{"formula": "PdIrSi2", "sg": "Pmm2", "xc": "GGA-PBEsol", "average DOS within approximately ±0.4 eV of the Fermi level [states/eV per atom]": 0.294}
{"formula": "Nb2Co2CuAg", "sg": "Pmma, No. 51", "case": "+4.5% [100]/[010] shear strain", "xc": "GGA-PBEsol", "average DOS within approximately ±0.4 eV of the Fermi level [states/eV per atom]": 1.298, "near-EF spin polarization [%]": -2.55, "maximum spin magnetic moment on a single atom [μ_B]": 0.451, "strain energy [meV per atom]": 6.752, "shear stress [GPa]": 3.513}